## HgPSe2S in P-1
rev-vdW-DF2 results
heat of formation: -0.13 eV atom⁻¹

## RaAcPtAu3 in P3m1
r2SCAN meta-GGA results
heat of formation: -0.86 eV atom⁻¹

## pyrochlore Ta2Cd2O7
r2SCAN meta-GGA results
heat of formation: -2.50 eV atom⁻¹

## NaSbTe2 in R-3m
r2SCAN meta-GGA results
heat of formation: -0.54 eV atom⁻¹

## OsV6Ge in Pm-3
r2SCAN meta-GGA results
heat of formation: -0.37 eV atom⁻¹

## Ag3ReP2 in P-6m2
DFT (PBEsol) results
heat of formation: -0.12 eV atom⁻¹

## Li3Hg in Fm-3m
r2SCAN meta-GGA results
heat of formation: -0.28 eV atom⁻¹

## Ba3Ga3Ge2TaO14 in P321
r2SCAN meta-GGA results
heat of formation: -2.59 eV atom⁻¹